Computed values

With r2SCAN meta-GGA, we obtain for GaAl5P6 in P-4m2 (at 2 GPa) (remark: without LO-TO splitting) a maximum zone-center phonon frequency (no LO-TO splitting) of 502 cm-1.

Calculations on copper(III) fluoride (CuF3) in C2/m (-2.4% biaxial strain in the (001) plane, other dimensions held) with mTASK yield a largest single-site spin moment (m_max) of 1.115 Bohr magnetons.

Calculations on MoFe3Si2 in P4/mmm (-0.8% uniaxial strain along [001]) with MS-B86bl yield a mean atomic volume of 11.0 Å3/atom.

Calculations on ordered Ba0.5Ca0.5S in R-3m (+1.6% biaxial strain in the (0001) plane) with WC yield a mean atomic volume of 27.4 Å3/atom.

Calculations on Mg5ZnO6 in P4/mmm with HSE06 hybrid DFT yield a computed band gap E_g of 4.70 eV.

Calculations on L12 Cu3Al in Pm-3m with PET-OMat-S (machine-learned potential) yield an enthalpy of formation of -0.18 eV atom⁻¹. In the lab, Cu3Al (phase not stated) shows a formation enthalpy of -16.8 kcal/mol (298 K).

With PBE0, we obtain for lithium tetrafluoroaurate (LiAuF4) in C2/m a computed band gap E_g of 4.94 eV.

Calculations on Ti2AlN in R3m with BEEF-vdW (remark: doubtful: it includes the strain energy of another functional's geometry) yield a total-energy difference E − E_P63/mmc of 24.42 meV/atom.

Calculations on Ti5MoSi2 in P-4m2 with DFT (PBEsol) yield a bulk modulus of 158 GPa.

Calculations on CGe2Pb3Si2 in Cm with HSE06 hybrid DFT yield a mean atomic volume of 24.4 Å3/atom.

With r2SCAN meta-GGA, we obtain for MgCuIn in I4mm a computed band gap E_g of 0.00 eV.

Calculations on KLaGeF6 in P3 with EV93 yield a hole conductivity effective mass (directional harmonic mean) of 2.935 m_e.